compound, symmetry, system, functional, theoretical band gap [eV]
YZrCu2Ga2, P-6m2, "(11-20) surface, 6.4-Å-thick slab", vdW-DF2, 0.0
Sc6Ga2O, Fm-3m, -, SCAN+rVV10, 0.0